Q: What does r2SCAN+rVV10 give for NdSmCl3 in C2/m, #12?
A: The electron effective mass is 1.70 electron masses.

Q: What does r2SCAN+rVV10 give for half-Heusler LaPdBi?
A: The electron effective mass is 0.49 electron masses.

Task: estimate the r2SCAN+U result for V2O3F in Cmcm, #63.
Answer: electron effective mass 12.00 electron masses

Q: What does r2SCAN+rVV10 give for CsAsSe3 in P21, #4?
A: The electron effective mass is 0.66 electron masses.